{"formula": "Pb2Sn2MgSe3Te2", "sg": "Cm", "xc": "SevenNet-0 (machine-learned potential)", "remark": "doubtful: the cell and its end members may not have kept one structure", "mixing energy relative to MgPb4Se3Te2 and MgSn4Se3Te2 in the Cm structure [meV per atom]": -0.259}
{"formula": "PbSn3MgSe3Te2", "sg": "Cm", "xc": "SevenNet-0 (machine-learned potential)", "remark": "doubtful: the cell and its end members may not have kept one structure", "mixing energy relative to MgPb4Se3Te2 and MgSn4Se3Te2 in the Cm structure [meV per atom]": -2.020}